LaF3 (0001), reaction La(OCH3)* + 2 F* → La vacancy + LaF2(OCH3)(g) at a top La atom (originally bonded to 9 F), 1.33 nm² surface cell by r²SCAN+rVV10 (remark: not checked against measurements) => ΔE_des of the etch product 6.39 eV
c-In2O3, substitutional copper impurity at the indium site (CuIn), energetically preferred configuration in each charge state by HSE06 hybrid DFT (remark: the spin is unsure; the supercell may bias an open shell's anisotropy; not checked against measurements) => (+1/0) charge transition level above the VBM at -1.5% hydrostatic volume change 0.268 eV, (+1/0) charge transition level above the VBM at +1.5% hydrostatic volume change 0.335 eV, ε(+1/0) − E_VBM at -2% (001) biaxial strain, lowest-energy orientation 0.322 eV, ε(+1/0) − E_VBM at +2% (001) biaxial strain, lowest-energy orientation 0.383 eV, thermodynamic transition level (+1/0) relative to the valence band maximum, uniaxial stress along [110] giving -1% strain, energetically preferred orientation 0.293 eV, thermodynamic transition level (+1/0) relative to the valence band maximum, uniaxial stress along [110] giving +1% strain, energetically preferred orientation 0.312 eV